ThRb2Br5Cl (I4mm) / r2SCAN+rVV10 / shortest Th–Cl distance: 2.66 angstrom / shortest Th–Br distance: 2.82 angstrom / shortest Rb–Br distance: 3.81 angstrom
ZrUTl2O6 (Fm-3m) / DFT (r2SCAN) / shortest U–O distance: 2.10 angstrom / shortest Zr–O distance: 2.12 angstrom / shortest Tl–O distance: 2.99 angstrom
LaBeTiN3 (P21/m) / DFT (r2SCAN) / shortest Be–N distance: 1.70 angstrom / shortest Ti–N distance: 2.03 angstrom / shortest La–N distance: 2.48 angstrom
PtYLiGe2 (I-4m2) / DFT (r2SCAN) / nearest-neighbour Ge–Ge distance: 2.44 angstrom / shortest Li–Ge distance: 2.50 angstrom / shortest Pt–Ge distance: 2.50 angstrom / shortest Y–Ge distance: 3.12 angstrom
InIr4Y2Si3 (P-4m2) / DFT (r2SCAN) / shortest Ir–Si distance: 2.32 angstrom / shortest Ir–In distance: 2.59 angstrom / shortest Y–Ir distance: 3.11 angstrom
Dy2BaTe4 (Pnma) / r2SCAN+rVV10 / shortest Dy–Te distance: 3.03 angstrom / shortest Ba–Te distance: 3.52 angstrom
Li4B9S9 (P-1) / DFT (r2SCAN) / nearest-neighbour B–B distance: 1.75 angstrom / shortest B–S distance: 1.76 angstrom / shortest Li–S distance: 2.34 angstrom
SnAcCsS4 (P21/m) / r2SCAN+rVV10 / shortest Sn–S distance: 2.36 angstrom / shortest Ac–S distance: 3.03 angstrom / shortest Cs–S distance: 3.47 angstrom
NbTiCu6Te8 (P-4m2) / r2SCAN+rVV10 / shortest Cu–Te distance: 2.58 angstrom / shortest Ti–Te distance: 2.64 angstrom / shortest Nb–Te distance: 2.65 angstrom
Ag2Yb (I4/mmm) / DFT (r2SCAN) / nearest-neighbour Ag–Ag distance: 2.96 angstrom / shortest Yb–Ag distance: 3.07 angstrom
Zr2RhB6 (Pbam) / DFT (r2SCAN) / nearest-neighbour B–B distance: 1.70 angstrom / shortest Rh–B distance: 2.29 angstrom / shortest Zr–B distance: 2.49 angstrom
K3PaSe8 (I-42m) / r2SCAN+rVV10 / nearest-neighbour Se–Se distance: 2.38 angstrom / shortest Pa–Se distance: 2.82 angstrom / shortest K–Se distance: 3.26 angstrom
AgPdBaSb2 (P4/nmm) / r2SCAN+rVV10 / shortest Pd–Sb distance: 2.71 angstrom / shortest Ag–Sb distance: 2.74 angstrom / shortest Ba–Pd distance: 3.57 angstrom
EuGeRuO6 (P312) / DFT (r2SCAN) / shortest Ge–O distance: 1.89 angstrom / shortest Ru–O distance: 1.94 angstrom / shortest Eu–O distance: 2.36 angstrom
Fe3NiRh4 (Pmmm) / DFT (r2SCAN) / shortest Fe–Rh distance: 2.53 angstrom / shortest Ni–Rh distance: 2.58 angstrom
Sc2GeSe (Pmmn) / DFT (r2SCAN) / shortest Sc–Ge distance: 2.67 angstrom / shortest Sc–Se distance: 2.75 angstrom
Sn2ZnSr2 (C2/m) / DFT (r2SCAN) / shortest Zn–Sn distance: 2.77 angstrom / shortest Sr–Zn distance: 3.38 angstrom / shortest Sr–Sn distance: 3.40 angstrom
Al5AuCo4 (P4/mmm) / DFT (r2SCAN) / shortest Co–Al distance: 2.44 angstrom / shortest Au–Al distance: 2.80 angstrom
Mn2ZrTe4 (C2/m) / r2SCAN+rVV10 / shortest Mn–Te distance: 2.77 angstrom / shortest Zr–Te distance: 2.87 angstrom
CrCa2F8 (P-1) / r2SCAN+U / shortest Cr–F distance: 1.77 angstrom / shortest Ca–F distance: 2.23 angstrom
C14H14ClN3O (P-1) / r2SCAN+rVV10 / shortest H–O distance: 0.99 angstrom / shortest H–N distance: 1.02 angstrom / shortest C–H distance: 1.08 angstrom / shortest C–N distance: 1.33 angstrom / shortest C–O distance: 1.37 angstrom / nearest-neighbour C–C distance: 1.38 angstrom
K2RbH3 (P-3m1) / DFT (r2SCAN) / shortest K–H distance: 2.85 angstrom / shortest Rb–H distance: 2.95 angstrom
Zn2Zr3O (P4132) / DFT (r2SCAN) / shortest Zr–O distance: 2.28 angstrom / nearest-neighbour Zn–Zn distance: 2.69 angstrom
Pd8Si2As (C2/m) / DFT (r2SCAN) / shortest Pd–Si distance: 2.33 angstrom / shortest Pd–As distance: 2.50 angstrom